DFT results

Q: What does DFT-PBEsol give for La5C2Te4 (I4/m, no. 87)?
A: The net magnetization is 0.0 μB per atom.

Task: estimate the r²SCAN+rVV10 result for Rb4PdC16Cl6 (Pm, no. 6).
Answer: net magnetization 0.0 μB per atom

Q: What does r²SCAN+rVV10 give for arsenic (As) (Pm-3m, no. 221)?
A: The net magnetization is 0.0 μB per atom.

Task: estimate the DFT-r2SCAN result for BaPbTc2O6 (Pmc21, no. 26).
Answer: net magnetization 0.0 μB per atom

Q: What does DFT-PBE give for LaGa3 (P63/mmc, no. 194)?
A: The net magnetization is 0.0 μB per atom.

Task: estimate the r²SCAN+U result for AuVF6 (P-1).
Answer: net magnetization 0.0 μB per atom

Q: What does r²SCAN+U give for Sr3MgCoO6 (R-3c, no. 167) (remark: the magnetic order is undecided)?
A: The net magnetization is 0.5 μB per atom.

Task: estimate the r²SCAN+rVV10 result for (SCl2)(POCl3) (P-1, no. 2).
Answer: net magnetization 0.0 μB per atom

Q: What does r²SCAN+U give for MgMnF4 (P21/c, no. 14)?
A: The net magnetization is 0.0 μB per atom.

Task: estimate the DFT-r2SCAN result for Ti5Mo2C3N4 (R3m, no. 160).
Answer: net magnetization 0.0 μB per atom

Q: What does DFT-r2SCAN give for boron oxyfluoride (BOF) (Pmn21, no. 31)?
A: The net magnetization is 0.0 μB per atom.

Task: estimate the DFT-r2SCAN result for BaMnO2 (Ima2, no. 46).
Answer: net magnetization 0.0 μB per atom